crystal  symmetry  case  functional  remark  result  experimental value
ScRuP (scandium ruthenium phosphide)  P-62m  Vac_Sc⁰ defect, 27-site supercell  DFT-PBE  -  average DOS within approximately ±0.4 eV of the Fermi level 0.357 states/eV per atom  -
MgSn3O4  Amm2  sheet, 1 layer  HSE06@PBE  doubtful  conduction band minimum below the vacuum level 2.48 eV  -
Hf2Te3S3  -  sheet  DFT-r2SCAN  doubtful  work function 4.86 eV  -
fluorite-type CoSi2  -  (111) face, slab thickness = 9.2 Å  DFT-PBEsol  -  surface energy 1.78 J m⁻²  -
baddeleyite-type TiO2  P2_1/c  (100) face, slab thickness = 4.7 Å  rev-vdW-DF2  -  E_vac − E_VBM 7.86 eV  TiO2 (phase not stated): ionisation energy = 7.3 eV
AlB3N4  Pm  Ge substituting for Al, 1 in 4  rev-vdW-DF2  -  total spin moment per cell 0.999 μ_B; maximum site-projected spin moment 0.233 μ_B  -
ordered Mg0.5Zn0.5Cl2  P-1  -  PBE0  -  calculated bandgap 6.69 eV  -
CrSiTe3  R-3  Al_Si defect, 1-in-6 replacement  PBE+rVV10L+U  doubtful: the moment doesn't fit the electron count, so bands are partly filled on this k-mesh  total spin moment per cell 18.06 μ_B; maximum site-projected spin moment 3.601 μ_B  -
GeTe  P6_3/mmc  (10-10) face, slab thickness = 14.7 Å  DFT-PBE  doubtful  average DOS within approximately ±0.2 eV of the Fermi level 0.177 states/eV per atom  -
InN (indium nitride)  -  thin (110)-oriented layer, ca. 11 Å thick, outermost indium exchanged for scandium  DFT-PBE  -  E_vac − E_VBM 3.47 eV  -
ScGe2SbTe5  P3m1  Hg_Sb defect, 1-in-4 replacement  DFT (LDA)  doubtful: it includes the strain energy of another functional's geometry  ΔE_sub 0.25 eV  -
ordered Mg0.5Cd0.5S0.5Se0.5  P3m1  (11-20) face, slab thickness = 8.3 Å  DFT-PBEsol  -  conduction band minimum below the vacuum level 3.97 eV  -
MgZnO2  R-3m  (11-20) surface, 6.1 Å film  PBE0@PBE  -  conduction band minimum below the vacuum level 3.26 eV  -
ordered In0.25Al0.75N  Cm  (010) face, slab thickness = 8.0 Å  DFT-PBEsol  -  surface energy 1.94 J m⁻²  -
Ni  Fm-3m  -  MACE-MPA-0 (machine-learned potential)  -  Hill-averaged shear modulus G_H 94.92 GPa; isotropic Young's modulus in the Voigt–Reuss–Hill (VRH) scheme 248.4 GPa; single-crystal elastic constant C11 290.1 GPa; single-crystal elastic constant C12 179.1 GPa; single-crystal elastic constant C44 136.0 GPa; ν_H 0.308  shear modulus = 78 GPa (fcc), Young's modulus = 207 GPa (bulk), C11 = 246.5 GPa (cubic, single crystal, 298 K), C12 = 154.9 GPa (fcc, 298 K), C44 = 124.7 GPa (cubic, single crystal, 298 K), Poisson's ratio = 0.32 (fcc, polycrystal)
Ba2ZrTiO6  Amm2  Ga substituting for Ti, 1 in 4  DFT-PBE  -  lattice parameter a 8.137 angstrom; unit-cell edge length b 5.929 angstrom; c-axis length 5.956 angstrom; mean dopant-site bond length (CN = 4) 1.954 angstrom; volume change per atom -0.044 %  -
ordered Sn0.5Si0.5O2  Cmmm  -  HSEsol  -  calculated bandgap 3.95 eV  -
YLuO3 (yttrium lutetium oxide)  P-3m1  (11-20) face, slab thickness = 7.2 Å  DFT-PBE  -  conduction band minimum below the vacuum level 1.77 eV  -
rhombohedral AlLaO3  R-3c  La_Al⁰ defect, 40-atom cell, chemical potentials of the pure elements  SevenNet-0 (machine-learned potential)  -  formation energy E_f 4.43 eV  -
TiSi (titanium silicide)  Cmmm  (010) face, slab thickness = 10.2 Å  DFT-PBEsol  doubtful: it includes the strain energy of another functional's geometry  surface energy 1.38 J m⁻²  -
CoPtNi intermetallic  -  thin (001)-oriented layer, ~13 Å thick ({0001} of the parent hexagonal lattice), outermost Pt replaced by Au  DFT-PBE  -  work function 5.05 eV  -
Rh2P  Fm-3m  (111) surface, 15.8 Å film  DFT-PBE  -  calculated bandgap 0.00 eV  bulk Rh2P (C1, Fm-3m): band gap = 0 eV (a metal, no gap)
1T-TaSe2  P-3m1  nanosheet, 3 ML  PBE+D3(BJ)  -  ⟨d_NN⟩ 2.595 angstrom; distance between the outermost atomic planes 15.67 angstrom; average interlayer spacing 6.155 angstrom  -
SrPd2BiP  I4mm  (110) surface, 4.4 Å film  MACE-MPA-0 (machine-learned potential)  -  surface energy 0.53 J m⁻²  -